Compound	Symmetry	System	Functional	Remark	Result
Pd<sub>2</sub>Si	P-62m	B<sub>i</sub>, B<sub>2</sub>H<sub>6</sub> and H<sub>2</sub> partial pressures of 1 bar each, compound formation neglected	r2SCAN+rVV10 on rescaled r2SCAN geometries	not checked against measurements	base-10 logarithm of the solid solubility of boron at 100 °C in atoms per matrix atom -6.3
Nb	Im-3m	B trapped at a vacancy, vacancies in equilibrium, under 1 bar each of B2H6 and H2, if no compound forms	RPBE on rescaled r2SCAN geometries	not checked against measurements; beyond the dilute limit, so only a formal value	base-10 logarithm of the solid solubility of boron at 800 °C in atoms per matrix atom 1.2
IrO<sub>2</sub>	P4<sub>2</sub>/mnm	B<sub>i</sub>, B<sub>2</sub>H<sub>6</sub> and H<sub>2</sub> partial pressures of 1 bar each, compound formation neglected	PBEsol on rescaled r2SCAN geometries	not checked against measurements; beyond the dilute limit, so only a formal value	base-10 logarithm of the solid solubility of boron at 100 °C in atoms per matrix atom 5.9; base-10 logarithm of the solid solubility of boron at 400 °C in atoms per matrix atom 5.3; base-10 logarithm of the solid solubility of boron at 800 °C in atoms per matrix atom 5.2